First-principles data

[DFT-r2SCAN] Nb4InC2P (P-6m2) (remark: metallic, and in good metals electrons carry most of the heat): electronic thermal conductivity from the Wiedemann–Franz law at 300 K = 24 W/m·K, Pugh's ductility index (B/G) = 1.70, compressional wave velocity = 6.64 km/s, shear-wave speed c_s = 3.81 km/s, average sound velocity = 4.23 km/s, T_D = 514 K, minimum lattice thermal conductivity = 1.3 W/m·K